r²SCAN on HSE06 geometries run on wurtzite aluminum nitride [P63mc, no. 186], antimony incorporated on the nitrogen sublattice (Sb_{N}), charge -1, spin 1/2, about Cs symmetry, nucleus: N with 4 Al at 1.84 to 1.90 Å, 3.22 Å from the atom with the most spin finished: e²Qq/h (¹⁴N) = -0.30 MHz, Voronoi atomic spin population ρ = 0.060 electrons